First-principles data

Within r2SCAN meta-GGA, Sc6In2O [Fm-3m] is found to have an electron-phonon coupling strength λ of 0.483 and a 300 K electron mean free path of 2.803 nm.
NbRu2Ti [Fm-3m] was studied in DFT (PBEsol), where its electron-phonon coupling strength λ equals 1.291 and its 300 K electron mean free path equals 2.702 nm.
Within DFT (PBEsol), V2Ag2C [R-3m] (remark: doubtful) is found to have an electron-phonon coupling strength λ of 0.474.
BaSr [Pm-3m] was studied in r2SCAN meta-GGA, where its electron-phonon coupling strength λ equals 0.221 and its 300 K electron mean free path equals 10.87 nm.
Within DFT (PBEsol), NbW [Pmm2] is found to have an electron-phonon coupling strength λ of 0.774 and a 300 K electron mean free path of 2.387 nm.
Within DFT (PBEsol), B2 RuAl (+0.5% biaxial strain in the (110) plane) is found to have an electron-phonon coupling strength λ of 0.363 and a 300 K electron mean free path of 8.815 nm.
Within DFT (PBEsol), Nb2N [Pnnm] is found to have an electron-phonon coupling strength λ of 0.458 and a 300 K electron mean free path of 5.953 nm.
MgRuNiAl [F-43m] was studied in r2SCAN meta-GGA, where its electron-phonon coupling strength λ equals 0.124 and its 300 K electron mean free path equals 24.53 nm.
Within DFT (PBEsol), Ru3Ir [Pmm2] is found to have an electron-phonon coupling strength λ of 0.406 and a 300 K electron mean free path of 8.096 nm.
Within DFT (PBEsol), Ta [Im-3m] is found to have an electron-phonon coupling strength λ of 0.950 and a 300 K electron mean free path of 3.641 nm. Experiment gives it an electron–phonon coupling constant of 0.65 (by McMillan's formula, from Tc and Debye temperature, mu* = 0.13).
Within DFT (PBEsol), Sr2P [Pnnm] (remark: doubtful) is found to have an electron-phonon coupling strength λ of 0.556 and a 300 K electron mean free path of 1.930 nm.
IrPt3 [Pm-3m] (on the lattice of IrRh3) was studied in DFT (PBEsol), where its electron-phonon coupling strength λ equals 0.363 and its 300 K electron mean free path equals 7.994 nm.